{"compound": "antiferrodistortive strontium titanium trioxide", "system": "neutral Ti-site vacancy, 40 atoms per supercell", "method": "PBE0", "remark": "doubtful", "total magnetic moment per cell [μB]": 4}
{"compound": "beta-iron monoboride(001) surface", "system": "t_film = 4.0 Å", "method": "GGA-PBE", "surface energy per unit area [J/m2]": 2.63}
{"compound": "BiSbTe3", "space_group": "R3m", "method": "revPBE+D3(BJ)", "remark": "doubtful: it includes the strain energy of another functional's geometry", "formation energy per atom [eV per atom]": -0.17}
{"compound": "Au4HfZr(100) surface", "space_group": "C2/m", "system": "t_film = 13.1 Å", "method": "GGA-PBEsol", "average nearest-neighbor distance [Å]": 2.863, "film thickness t from the outermost nuclear positions [Å]": 11.61, "separation of the closest pair of atoms [Å]": 2.819}
{"compound": "In3AsSb2", "space_group": "Imm2", "system": "(010) surface, 13.8 Å film", "method": "PBE+D3", "IP [eV]": 4.53}
{"compound": "CuAu-ordered AsGa2Sb", "space_group": "P-4m2", "system": "neutral Ga-site vacancy, 32-atom cell, chemical potentials of the pure elements", "method": "PET-OMAD-S (machine-learned potential)", "formation energy E_f [eV]": 2.07}
{"compound": "AuCuSn", "system": "film, in (001) orientation,, approx. thickness 13 Å, Sb instead of the outermost Sn", "method": "GGA-PBEsol", "remark": "doubtful", "electronic density of states near the Fermi level (within about 0.2 eV) [states/eV per atom]": 0.497}
{"compound": "carborundum (SiC)", "space_group": "I-4m2", "system": "substitutional B impurity at the C site, biaxial ε_∥ = +1% on (001), doping level 1/27", "method": "r²SCAN", "remark": "doubtful: the moment doesn't fit the electron count, so bands are partly filled on this k-mesh", "total magnetic moment per cell [μB]": 0.784, "maximum local spin moment [μB]": 0.143}
{"compound": "InPbTe2", "space_group": "R-3m", "system": "Sb substituting for In, 1 in 7", "method": "r²SCAN", "remark": "doubtful", "electronic density of states near the Fermi level (within about 0.4 eV) [states/eV per atom]": 0.392}
{"compound": "Na3As-type trisodium antimonide(0001) surface", "system": "t_film = 19.1 Å", "method": "r²SCAN", "computed direct gap E_g,dir [eV]": 1.024, "experiment": "bulk Na3Sb (α, P63/mmc): band gap 1.1 eV"}
{"compound": "As2GaIn5N4", "space_group": "P31m", "method": "GGA-PBEsol", "lattice parameter a [Å]": 6.483, "unit cell dimension c [Å]": 6.017}
{"compound": "N6Nb4TaTi", "space_group": "P3m1", "method": "PET-MAD-S 1.6 (machine-learned potential)", "formation energy per atom [eV per atom]": -1.45}
{"compound": "RuSi2", "space_group": "Fm-3m", "method": "GGA-PBE", "electronic density of states near the Fermi level (within about 0.4 eV) [states/eV per atom]": 0.650}
{"compound": "Al3As4Ga", "space_group": "P-43m", "system": "substitutional Be impurity at the Ga site, substituted fraction x = 1/4", "method": "GGA-PBEsol", "ΔE_sub [eV]": 0.86}
{"compound": "WMoSi4", "system": "(100) film, about 8 Å thick ({001} on the underlying tetragonal axes), with As for the outermost Si", "method": "SCAN", "electronic density of states near the Fermi level (within about 0.2 eV) [states/eV per atom]": 0.680}
{"compound": "NaCl-type stannous selenide(001) surface", "system": "t_film = 12.0 Å", "method": "DFT-LDA", "remark": "doubtful: it includes the strain energy of another functional's geometry", "surface energy per unit area [J/m2]": 0.29}
{"compound": "CHf2NTi2(010) surface", "space_group": "Cmmm", "system": "t_film = 15.3 Å", "method": "GGA-PBE", "WF [eV]": 3.49}
{"compound": "As2S6TiTl2(10-10) surface", "space_group": "P-3", "system": "t_film = 5.7 Å", "method": "r²SCAN", "IP [eV]": 5.12}
{"compound": "C2TiZr", "space_group": "R-3m", "system": "neutral Ti-site vacancy, 28-atom cell, chemical potentials of the pure elements", "method": "GGA-PBE", "formation energy E_f [eV]": 8.78}
{"compound": "S3Se2Zn5(100) surface", "space_group": "C2", "system": "t_film = 17.3 Å", "method": "r2SCAN+D3(BJ)", "electron affinity χ [eV]": 4.15}
{"compound": "epsilon-gallium monotelluride", "space_group": "P-6m2", "system": "freestanding sheet, 1L", "method": "r2SCAN+rVV10", "electron affinity χ [eV]": 3.77}
{"compound": "graphite (carbon)", "space_group": "P6_3/mmc", "system": "freestanding sheet, 2-layer-thick film", "method": "rev-vdW-DF2", "average nearest-neighbor distance [Å]": 1.423, "distance between the outermost atomic planes [Å]": 3.341, "mean layer spacing [Å]": 3.341}
{"compound": "columbium carbide (NbC)", "system": "film, in (001) orientation,, approx. thickness 9 Å, Mo instead of the outermost Nb", "method": "GGA-PBE", "electronic density of states near the Fermi level (within about 0.2 eV) [states/eV per atom]": 0.688}
{"compound": "As2Ga3P", "space_group": "I-4m2", "method": "r²SCAN", "lattice parameter a [Å]": 3.958, "unit cell dimension c [Å]": 16.76}